Calculated properties

With PBEsol, we obtain for a HfZr<sub>2</sub>CN<sub>2</sub>(0 1 0) slab (space group Imm2, #44) (t<sub>film</sub> = 9.1 Å) a surface energy γ of 1.7 J/m^2.
With PBEsol, we obtain for Ge<sub>7</sub>Si<sub>5</sub> (space group P1, #1) a unit-cell parameter a of 5.562 Å, a b-axis length of 6.817 Å and a c lattice constant of 7.865 Å.
With revPBE+D3(BJ), we obtain for the (110) surface of Li2CuGe (space group F-43m) (8.5 Å film) (remark: doubtful: it includes the strain energy of another functional's geometry) a surface energy γ of 1.7 J/m^2.
Calculations on ZnTlGaO4 (space group R3m) with SevenNet-0+D3(BJ) (machine-learned potential) (remark: without LO-TO splitting) yield a maximum zone-center phonon frequency (no LO-TO splitting) of 597 cm^-1.
With SevenNet-l3i5 (machine-learned potential), we obtain for Li2PdO2 (space group Immm) an E<sub>f</sub> of -1.3 eV/atom.
With r2SCAN, we obtain for Ru7B3 (space group P63mc) a unit-cell parameter a of 7.468 Å and a c lattice constant of 4.711 Å. Experimentally, it has a = 7.467, c = 4.713 Å (single crystal, X-ray diffraction).
With SevenNet-l3i5 (machine-learned potential), we obtain for the (10-10) surface of Ni2In3 (space group P-3m1) (11.3 Å film) a surface energy γ of 0.9 J/m^2.
With mBJ, we obtain for In on the Hf site in ordered Hf<sub>0.5</sub>Zr<sub>0.5</sub>O<sub>2</sub> (space group Pban, #50) (site fraction 1/4) a total spin magnetic moment of the cell of 1 μB and a maximum spin magnetic moment on a single atom of 0.094 μB.
Calculations on a sheet of ordered In<sub>0.75</sub>Ga<sub>0.25</sub>Se<sub>0.25</sub>S<sub>0.75</sub> with LDA (remark: doubtful) yield an E<sub>vac</sub> − E<sub>CBM</sub> of 4.6 eV.
Calculations on a MoCrSiGe(0 0 1) slab (space group P2<sub>1</sub>, #4) (t<sub>film</sub> = 14.5 Å) with PBEsol yield a net magnetization of 0.3 μB per atom.
Calculations on the (11-20) surface of wurtzite CdS (space group P63mc) (6.2 Å film) with PBE+D3 yield a calculated bandgap energy of 2.1 eV. Experiment gives bulk CdS (P63mc) a band gap of 2.42 eV (bulk).
With revPBE+D3(BJ), we obtain for an InGa<sub>2</sub>As<sub>3</sub>(1 0 0) slab (space group Imm2, #44) (t<sub>film</sub> = 8.1 Å) an E<sub>vac</sub> − E<sub>CBM</sub> of 3.7 eV.
With PW91, we obtain for a HfOS(0 0 1) slab (space group P2<sub>1</sub>3, #198) (t<sub>film</sub> = 5.7 Å) an E<sub>vac</sub> − E<sub>VBM</sub> of 5.7 eV.
With PET-OMat-S (machine-learned potential), we obtain for Ag<sub>3</sub>CuSn<sub>2</sub> (space group Immm, #71) (remark: without LO-TO splitting) a maximum zone-center phonon frequency (no LO-TO splitting) of 149 cm^-1.
Calculations on the (001) surface of PbCl2-type ThS2 (space group Pnma) (4.3 Å film) with PBEsol yield an E<sub>vac</sub> − E<sub>CBM</sub> of 3.8 eV.
Calculations on a neutral In monovacancy in ordered In<sub>0.5</sub>Ga<sub>0.5</sub>N (space group P3m1, #156) (supercell size: 36 atoms) with PBE yield a total spin magnetic moment of the cell of 2.991 μB and a maximum spin magnetic moment on a single atom of 0.255 μB.
With PBE, we obtain for a rock-salt MnO(1 1 0) slab (space group Fm-3m, #225) (t<sub>film</sub> = 4.7 Å) (remark: not the ground state) a surface energy γ of 1.1 J/m^2.
With r2SCAN, we obtain for α-LiSiNO a volume per atom of 10 Å³/atom.
With LDA, we obtain for a sheet of TiMoS<sub>4</sub> (space group Pm, #6) (layer count 1) an energy of cleavage of 0.4 J/m^2.
Calculations on Ga on the Sn site in SnGeSiN<sub>4</sub> (space group Cc, #9) (site fraction 1/4) with TPSS (remark: doubtful: it includes the strain energy of another functional's geometry) yield a substitutional energy of -0.5 eV.
Calculations on a sheet of 3R-NbSe2 (space group R3m) (1 layer) with LDA yield an E<sub>f</sub> of -0.8 eV/atom.
With PBEsol, we obtain for a (11-20) film of Li (thickness of about 8 Å, with substitution of the outermost Li by Y) a work function φ of 3.1 eV.
With optB88-vdW, we obtain for a sheet of BiNbC2 (space group R3m) (2 layers) (remark: doubtful) a work function φ of 6.0 eV.
With PBE+D3, we obtain for the (11-20) surface of SnCd2Se2Te (space group P-3m1) (6.3 Å film) a work function φ of 4.5 eV.